Computed values

Task: estimate the HSE06 hybrid DFT result for U<sub>2</sub>Co<sub>3</sub>IrP<sub>4</sub> (No. 115).
Answer: theoretical band gap 0.00 eV

Task: estimate the r2SCAN meta-GGA result for Ti<sub>5</sub>Ga<sub>2</sub>Ge (No. 140).
Answer: resistivity times mean free path along worst axis 27.6 ×10⁻¹⁶ Ω m² and spin polarisation of current 33 %

Q: What does r2SCAN meta-GGA give for Ca<sub>5</sub>Au<sub>10</sub>Cd<sub>2</sub> (No. 64)?
A: The mean Bader basin volume (Ca) is 13.1 Å³, the mean Bader basin volume (Au) is 25.9 Å³ and the mean Bader basin volume (Cd) is 19.0 Å³.

Task: estimate the r2SCAN meta-GGA result for Ni<sub>5</sub>B<sub>16</sub> (No. 51).
Answer: mean Bader basin volume (Ni) 8.8 Å³ and mean Bader basin volume (B) 6.9 Å³